Calculations on Ir substituting for Mo (Ir<sub>Mo</sub>) in α-MoTe<sub>2</sub> with HSE06 yield a nearest-neighbour Ir–Te distance, charge state +1 of 2.59 Å, a Δr(Ir) from the lattice site, q = +1 of 0.37 Å, a nearest-neighbour Ir–Te distance, charge state 0 of 2.60 Å, a Δr(Ir) from the lattice site, q = 0 of 0.36 Å, a nearest-neighbour Ir–Te distance, charge state -1 of 2.62 Å and a Δr(Ir) from the lattice site, q = -1 of 0.31 Å.